Computed values

| Formula | Symmetry | Theory | Enthalpy of formation [eV/atom] |
|---|---|---|---|
| cubic YHO | F-43m, #216 | r²SCAN | -2.50 |
| Rb4CuSi2O7 | P-1, #2 | r²SCAN | -2.25 |